{"compound": "Zr3TiN4", "space_group": "Pmmm", "system": "+1.6% biaxial strain in the (010) plane", "method": "PBEsol", "density of states N(E) averaged over approximately EF ± 0.2 eV [states/eV per atom]": 0.382}
{"compound": "WVO4", "space_group": "Cmmm, No. 65", "system": "[100] axis strained uniaxially by +2.4%", "method": "r2SCAN", "density of states N(E) averaged over approximately EF ± 0.2 eV [states/eV per atom]": 0.256, "spin polarization near the Fermi level [%]": 73.07, "maximum local spin moment [μ_B]": 1.758}
{"compound": "Sb2Se2Te", "system": "sheet", "method": "HSE06", "remark": "doubtful", "E_vac − E_CBM [eV]": 4.81}
{"compound": "ordered PbZr0.5Ti0.5O3", "space_group": "P4mm, No. 99", "system": "[110] axis strained by -3%, remaining dimensions unchanged", "method": "PBEsol", "average nearest-neighbor distance ⟨dNN⟩ [Å]": 2.055, "distance from titanium to the closest atom in its first coordination shell [Å]": 1.778, "maximum first-shell Ti–neighbour separation r_max [Å]": 1.778}
{"compound": "Zn4AlVO8", "space_group": "P2/m, No. 10", "method": "PBE", "formation energy [eV per atom]": -1.81}
{"compound": "HgInGaSe4", "space_group": "Aem2, No. 39", "method": "r2SCAN", "theoretical VBM–CBM gap [eV]": 0.69}
{"compound": "Al3P2As", "space_group": "Imm2, No. 44", "method": "r2SCAN", "volume [Å3/atom]": 21.3}
{"compound": "Ga4PbSi", "space_group": "R3m, No. 160", "system": "[0001] axis strained uniaxially by -1%", "method": "PBEsol", "volume [Å3/atom]": 20.7}
{"compound": "Tm3Fe11B4", "space_group": "P6/mmm, No. 191", "method": "PBE", "formation energy [eV per atom]": -0.30}
{"compound": "CdAlS2Cl", "space_group": "P2/m, No. 10", "system": "external pressure of 4.5 GPa", "method": "PBEsol+D3(BJ)", "remark": "doubtful", "CBM effective mass [m_e]": 0.28}
{"compound": "Mg3Hf2O7", "space_group": "Cmc21, No. 36", "system": "+4.5% (001) biaxial strain, out-of-plane dimension fixed", "method": "PBEsol", "harmonic mean of the directional hole effective masses [m_e]": 0.895, "energy difference ΔE with respect to the unstrained lattice [meV/atom]": 44.33, "mean biaxial stress (tension positive) [GPa]": 13.60}
{"compound": "NaCuH2S2", "space_group": "Pccm", "system": "+1% biaxial strain in the (010) plane", "method": "r2SCAN", "volume [Å3/atom]": 16.5}
{"compound": "SnGe2N4", "space_group": "Imma, No. 74", "system": "under biaxial strain of +1% in the (001) plane", "method": "PET-OMAD-S (machine-learned potential)", "volume [Å3/atom]": 11.2}
{"compound": "Sc3Ga2AlN6", "space_group": "Cm, No. 8", "system": "under biaxial strain of -0.8% in the (100) plane", "method": "r2SCAN", "CBM effective mass [m_e]": 0.34}
{"compound": "Ga2AlSb3", "space_group": "C2/m, No. 12", "system": "under biaxial strain of +1% in the (001) plane", "method": "PBEsol", "volume [Å3/atom]": 23.0}
{"compound": "Li2AuAl3O6", "space_group": "C2/m, No. 12", "method": "SevenNet-l3i5 (machine-learned potential)", "remark": "without LO-TO splitting", "ω_max(Γ) [1/cm]": 722}